alpha-cristobalite SiO2 (101) surface carrying 4.9 × 10¹⁴ single silanols/cm², band of the O-H stretch of weakly hydrogen-bonded OH bonded to Si (the lower in wavenumber of 2 such; one mode per cell) at the reacting site before the step O-SiMe3* + AlMe3 → O-AlMe2* + SiMe4 (earlier: SiMe3(NMe2) binds at O-H and loses NMe2 as HNMe2), in-plane cell area of 1.6 nm²
functional: rev-vdW-DF2
remark: not checked against measurements
absolute IR intensity A per cell (E-field perpendicular to the surface): 13 km/mol